Simulation summary

At the r2SCAN+rVV10 level, a substrate-free Hf0.5Zr0.5O2 film 8 cation layers thick, cut parallel to the (201) plane of the antipolar Pbca crystal (hkl relative to a 10.0 Å × 5.2 Å × 5.1 Å cell, alternating Hf and Zr cation planes, each surface covered with 3 H2O per 75 Å² cell) (remark: not checked against measurements; sensitive to the arrangement of H) shows a mean Bader charge of the cations in cation layer 7 from the higher-vacuum-level face of 2.67 e and a mean Bader charge of the cations in cation layer 8 from the higher-vacuum-level face of 2.64 e.